Task: estimate the RPBE-D3//r2SCAN+rVV10 result for AlEt3 adsorbed on amorphous SiO2 with 4.1 OH per nm² (coverage 0.69 per nm², reacted: split into AlC4H10 (on O) and C2H5 (on Si), 1 Al-C bond opened) (remark: the same calculation in r2SCAN+rVV10 missed its lab check; one small patch, and a learned potential made the glass; counts from the monomer, though the vapour can be largely dimers; the surface is metastable, as it has a lower form; other products may be lower).
Answer: energy of reactive adsorption from the gas phase, negative for exothermic adsorption -1.65 eV

Task: estimate the HSE06-D3//r2SCAN+rVV10 result for CH3 adsorption on Si(100)-2×1 with a single H on each atom of every dimer (coverage 0.85 per nm², reacted: CH4 (with H from the surface, unbound)) (remark: not checked against measurements; other products may be lower).
Answer: energy of reactive adsorption from the gas phase, negative for exothermic adsorption -1.48 eV